Simulation summary

Task: estimate the HSE06 result for rock-salt YN (space group Fm-3m) (+1.2% shear strain between [001] and [110]) (remark: without LO-TO splitting).
Answer: highest zone-center phonon 206 cm-1

Q: What does LDA give for GaAlS2Se (space group Cm) (+1% isotropic strain within the (100) plane) (remark: without LO-TO splitting)?
A: The highest zone-center phonon is 493 cm-1.

Q: What does optB88-vdW give for C15 LaCo2 (space group Fd-3m) (remark: without LO-TO splitting)?
A: The highest zone-center phonon is 198 cm-1.

Task: estimate the MACE-MPA-0 (machine-learned potential) result for CrMo3Ru2 (space group R-3m) (remark: without LO-TO splitting).
Answer: highest zone-center phonon 232 cm-1

Task: estimate the r2SCAN result for chalcopyrite AgTlSe2 (remark: without LO-TO splitting).
Answer: highest zone-center phonon 175 cm-1

Task: estimate the r2SCAN+D3(BJ) result for KHBr2 (space group I4/mcm) (remark: without LO-TO splitting).
Answer: highest zone-center phonon 883 cm-1

Q: What does WC give for Cd3ZnO4 (space group P-43m) (+0.5% biaxial strain in the (110) plane) (remark: without LO-TO splitting)?
A: The highest zone-center phonon is 509 cm-1.

Task: estimate the HSE06 result for CsPSSe2 (space group Immm) (uniaxially strained by +0.8% along [100]) (remark: without LO-TO splitting).
Answer: highest zone-center phonon 530 cm-1

Task: estimate the r2SCAN+D3(BJ) result for ordered BeCdSe1.5S0.5 (space group Cm) (remark: without LO-TO splitting).
Answer: highest zone-center phonon 514 cm-1

Task: estimate the PBEsol result for AgZn2InSe4 (space group I-42m) (at the lattice parameters of AgZn2InS4) (remark: without LO-TO splitting).
Answer: highest zone-center phonon 272 cm-1

Q: What does PBEsol give for Lu3GaAlN5 (space group I4mm) (remark: without LO-TO splitting)?
A: The highest zone-center phonon is 725 cm-1.

Q: What does PET-MAD-S 1.6 (machine-learned potential) give for ordered Mg0.75Cd0.25S0.75Se0.25 (space group Cm) (remark: without LO-TO splitting)?
A: The highest zone-center phonon is 343 cm-1.